Computed values

| compound | case | method | remark | Zn 2p binding energy relative to the average for zinc in the defect-free film [eV] |
|---|---|---|---|---|
| am-InGaZnO4 | Zn atom (with a share of the trapped electrons; neighbours O at 1.96, 2.00 and 2.18 Å; nearest metal Zn at 2.55 Å; 4.4 Å from the defect) at an O vacancy holding one H (charge -1; as H on metal; the missing O was bonded to 1 In, 2 Ga and 1 Zn; nearest metals Ga at 1.8 Å, Ga at 2.1 Å, In at 2.3 Å, Zn at 2.4 Å and In at 3.7 Å) | HSE06 ΔSCF on r2SCAN geometries | not checked against measurements; a learned potential made the glass; metals trap two of the electrons, and in HSE06 such forms are almost never as stable as charge +1; without the cell's charged background, about 0.2 eV higher per unit of positive charge | -0.06 |